DFT results

We ran PBEsol on r2SCAN geometries on a Cr dopant on a Ti site (Cr$_{\mathrm{Ti}}$) in TiN [Fm-3m] (rich limits from the elemental reference phases or the onset of spontaneous vacancy formation, neglecting secondary compound phases) (remark: not checked against measurements) and found that its solution energy of Cr under Ti-rich conditions, relative to bulk Cr is 1.82 eV and its solution energy of Cr under N-rich conditions, relative to bulk Cr is -0.72 eV.
We ran r2SCAN on r2SCAN+rVV10 geometries on the reaction Ge-Ge + CH3OH → Ge-OCH3 + H-Ge of one molecule with one Ge-Ge bond in glassy GeSe (at one typical 2.6 Å bond, attacked Ge bonded to 3 Se and 1 Ge, leaving Ge bonded to 2 Se and 1 Ge at 94° and 103° to the bond) (remark: the same calculation in r2SCAN+rVV10 missed its lab check on reaction energies; a learned potential made the glass; the attacked bond doesn't fully break) and found that its reaction energy ΔE referenced to the isolated molecule and the bare glass, negative if favorable is 1.18 eV.
We ran r2SCAN+rVV10 + harmonic transition-state theory on rescaled r2SCAN geometries and vibrations on N interstitial migration in TaSi$_{2}$ [P6$_{2}$22] (direction of minimum diffusion coefficient: [001]) (remark: not checked against measurements; a lower path may have been missed) and found that its base-10 logarithm of the diffusivity D (m²/s) at 100 °C is -21.6, its base-10 logarithm of the diffusivity D (m²/s) at 400 °C is -14.6, its base-10 logarithm of the diffusivity D (m²/s) at 800 °C is -11.4, its diffusion E$_{a}$ (local Arrhenius slope, 400 °C) is 1.17 eV and its base-10 logarithm of the Arrhenius prefactor for diffusion in m²/s at 400 °C is -5.9.
When the gas-phase dissociation Cu(acac)(C2Me2)⁺ → Cu(acac) + MeC≡CMe⁺ (C2Me2: 2-butyne, acac: acetylacetonato) is calculated with ωB97M-V//ωB97X-D3(BJ) (remark: not checked against measurements; the double hybrid and the other functionals disagree), the dissociation energy (T = 0 K) is 3.54 eV.
We ran DD-r2SCAN on the Na-vacancy pair (Na$_{\mathrm{Ca}}$–V$_{\mathrm{F}}$) in cubic CaF$_{2}$ (energetically preferred configuration in each charge state) (remark: the supercell may bias an open shell's anisotropy; not checked against measurements) and found that its sensitivity of the defect formation energy to biaxial tensile strain in the (001) plane, charge state -1, electron chemical potential at the VBM is -42 meV/%, its minimum ∂E$_{form}$/∂ε over orientations, uniaxial tension along [110] with lateral relaxation, charge state -1, Fermi level at E$_{v}$ is -12 meV/% and its max ∂E$_{form}$/∂ε for [110] uniaxial stress, tension positive, maximum taken over orientations, charge state q = -1, ε$_{F}$ = VBM is -12 meV/%.
When an O atom (bonded to 3 In; 3.47 Å from the defect) at an O vacancy (charge 0; the missing O was bonded to 2 In and 1 Ga; nearest metals In at 1.9 Å, In at 2.1 Å, Ga at 2.2 Å, In at 3.6 Å and In at 3.6 Å) in In-Ga-O in the amorphous phase (In:Ga at. ratio 2:1) is calculated with HSE06 on r2SCAN geometries (remark: such values missed their lab check; a learned potential made the glass; it may ionize in a larger cell), the ¹⁷O QCC (C_Q) is 4.49 MHz.
We ran r2SCAN on HSE06 geometries on O on C's site next to Ti on Si's site in 4H-SiC [P63mc] (4H polytype, charge -1, spin 1/2, on the hexagonal site of C and the quasi-cubic site of Si, about Cs symmetry, nucleus: Si with 4 C at 1.85 to 1.89 Å, 2.93 Å from the atom with the most spin, mean of 2 alike) and found that its atomic spin population (Voronoi partitioning) is 0.016 electrons.
When the Ge-Si pair (Ge$_{\mathrm{La}}$–Si$_{\mathrm{La}}$) in hexagonal La$_{2}$O$_{3}$ (q = 0) is calculated with r²SCAN (remark: such values missed their lab check), the initial-state chemical shift of the oxygen 1s binding energy for one atom 4.4 Å from the centre of the defect, referenced to the perfect lattice is -0.40 eV, the initial-state chemical shift of the oxygen 1s binding energy for one atom 4.5 Å from the centre of the defect, referenced to the perfect lattice is -0.35 eV, the initial-state chemical shift of the oxygen 1s binding energy for one atom 4.7 Å from the centre of the defect, referenced to the perfect lattice is -0.02 eV and the initial-state chemical shift of the oxygen 1s binding energy for one atom 5.6 Å from the centre of the defect, referenced to the perfect lattice is -0.36 eV.